Calculated properties

monoclinic InTa3N6 (space group No. 11) by DFT-r2SCAN => density ρ 11.58 g/cm3, ΔE vs. competing phases 229 meV per atom, energy of cohesion 6.31 eV per atom, DOS at EF 0.06 per eV per atom
tetragonal Ag3VO4 (silver orthovanadate) (space group No. 121) by DFT-r2SCAN => density ρ 6.00 g/cm3, ΔE vs. competing phases 37 meV per atom, energy of cohesion 4.31 eV per atom
ZnNi2ZrO5 (space group P21/c) by r²SCAN+U => density ρ 6.15 g/cm3, ΔE vs. competing phases 65 meV per atom
MgSiF6 (space group P-31c) by DFT-r2SCAN => density ρ 3.36 g/cm3, ΔE vs. competing phases 22 meV per atom, energy of cohesion 5.05 eV per atom
monoclinic CdAlGeAs3 (space group No. 9) by r²SCAN+rVV10 => density ρ 5.00 g/cm3, ΔE vs. competing phases 28 meV per atom, energy of cohesion 3.32 eV per atom
Cr2Ga3Si (space group P4mm) by DFT-r2SCAN => density ρ 6.41 g/cm3, ΔE vs. competing phases 76 meV per atom, energy of cohesion 3.44 eV per atom, DOS at EF 0.30 per eV per atom
tetragonal GdTi4Fe5 (space group No. 83) by DFT-r2SCAN => density ρ 6.93 g/cm3, ΔE vs. competing phases 166 meV per atom, energy of cohesion 4.64 eV per atom, DOS at EF 0.83 per eV per atom
NiBe2 (space group Pnma) by DFT-r2SCAN => density ρ 5.03 g/cm3, ΔE vs. competing phases 2 meV per atom, energy of cohesion 4.43 eV per atom, DOS at EF 0.28 per eV per atom
HfAlC (space group Pmma) by DFT-r2SCAN => density ρ 8.83 g/cm3, ΔE vs. competing phases 48 meV per atom, energy of cohesion 6.55 eV per atom, DOS at EF 0.23 per eV per atom
monoclinic Cu5RuO4 (space group No. 12) by DFT-r2SCAN => density ρ 6.65 g/cm3, ΔE vs. competing phases 91 meV per atom, energy of cohesion 4.29 eV per atom, DOS at EF 0.10 per eV per atom
CoNi2Ge2 (space group Pbcm) by DFT-r2SCAN => density ρ 8.67 g/cm3, ΔE vs. competing phases 58 meV per atom, energy of cohesion 4.51 eV per atom, DOS at EF 0.57 per eV per atom
NiAlTaO6 (space group P-31c) by r²SCAN+U => density ρ 7.05 g/cm3, ΔE vs. competing phases 97 meV per atom
monoclinic Ba2GaO3 (space group No. 7) by DFT-r2SCAN => density ρ 5.39 g/cm3, energy of cohesion 5.06 eV per atom
monoclinic V2AuGe (space group No. 15) by DFT-r2SCAN => density ρ 9.63 g/cm3, ΔE vs. competing phases 265 meV per atom, energy of cohesion 4.22 eV per atom, DOS at EF 0.47 per eV per atom
orthorhombic NaSrNbVO6 (space group No. 43) by DFT-r2SCAN => density ρ 4.90 g/cm3, ΔE vs. competing phases 33 meV per atom, energy of cohesion 5.97 eV per atom
rhombohedral Cu4PdAl5O10 (space group No. 166) by DFT-r2SCAN => density ρ 5.45 g/cm3, ΔE vs. competing phases 4 meV per atom, energy of cohesion 5.58 eV per atom, DOS at EF 0.02 per eV per atom
monoclinic Al3C2N (space group No. 10) by DFT-r2SCAN => density ρ 2.97 g/cm3, ΔE vs. competing phases 101 meV per atom, energy of cohesion 5.70 eV per atom
triclinic Ba3MoS6 (space group No. 1) by DFT-r2SCAN => density ρ 4.11 g/cm3, ΔE vs. competing phases 69 meV per atom, energy of cohesion 4.64 eV per atom
orthorhombic MoNi4P (space group No. 63) by DFT-r2SCAN => density ρ 8.78 g/cm3, ΔE vs. competing phases 78 meV per atom, energy of cohesion 4.84 eV per atom, DOS at EF 0.99 per eV per atom
BN (space group F-43m) by DFT-r2SCAN => density ρ 3.50 g/cm3, ΔE vs. competing phases 73 meV per atom, energy of cohesion 6.77 eV per atom; vs measured: density 3.48 g/cm³ (cubic, theoretical full density), cohesive energy 6.8 eV per atom (zincblende)
NiNb2N3 (space group P63/mcm) by DFT-r2SCAN => density ρ 7.82 g/cm3, ΔE vs. competing phases 96 meV per atom, energy of cohesion 6.17 eV per atom, DOS at EF 0.07 per eV per atom
monoclinic In2VAsSe6 (space group No. 11) by r²SCAN+rVV10 => density ρ 5.55 g/cm3, ΔE vs. competing phases 23 meV per atom, energy of cohesion 3.55 eV per atom, DOS at EF 0.08 per eV per atom
trigonal Sc3Sn4B (space group No. 162) by DFT-r2SCAN => density ρ 5.63 g/cm3, ΔE vs. competing phases 276 meV per atom, energy of cohesion 4.25 eV per atom, DOS at EF 0.59 per eV per atom
monoclinic PtAu2MoO6 (space group No. 15) by DFT-r2SCAN => density ρ 8.69 g/cm3, ΔE vs. competing phases 154 meV per atom, energy of cohesion 4.41 eV per atom
orthorhombic Mn3CoSb5 (space group No. 20) by r²SCAN+rVV10 => density ρ 7.39 g/cm3, ΔE vs. competing phases 60 meV per atom, energy of cohesion 3.41 eV per atom, DOS at EF 0.35 per eV per atom
CaC2 (space group R-3m) by DFT-r2SCAN => density ρ 2.53 g/cm3, ΔE vs. competing phases 403 meV per atom, energy of cohesion 5.60 eV per atom, DOS at EF 0.23 per eV per atom; vs measured: CaC2 (I4/mmm): density 2.22 g/cm³ (specific gravity)
CoRh2O4 (space group Fd-3m) by r²SCAN+U => density ρ 7.04 g/cm3, ΔE vs. competing phases -44 meV per atom
tetragonal Li14Rh3Be2H11 (space group No. 107) by DFT-r2SCAN => density ρ 2.57 g/cm3, ΔE vs. competing phases 33 meV per atom, energy of cohesion 2.80 eV per atom, DOS at EF 0.18 per eV per atom
AlSbF8 (space group C2/c) by DFT-r2SCAN => density ρ 3.26 g/cm3, ΔE vs. competing phases 38 meV per atom, energy of cohesion 4.27 eV per atom
hexagonal TiN (titanium(III) nitride) (space group No. 194) by DFT-r2SCAN => density ρ 4.62 g/cm3, energy of cohesion 6.57 eV per atom, DOS at EF 0.478 per eV per atom; vs measured: TiN (Fm-3m): density 5.39 g/cm³; TiN (rock-salt, Fm-3m): cohesive energy 6.7 eV per atom
triclinic Ag2Zn2SiO5 (space group No. 1) by DFT-r2SCAN => density ρ 5.47 g/cm3, ΔE vs. competing phases 63 meV per atom, energy of cohesion 4.32 eV per atom
orthorhombic W3CrPt8 (space group No. 69) by DFT-r2SCAN => density ρ 19.90 g/cm3, ΔE vs. competing phases 23 meV per atom, energy of cohesion 6.41 eV per atom, DOS at EF 0.61 per eV per atom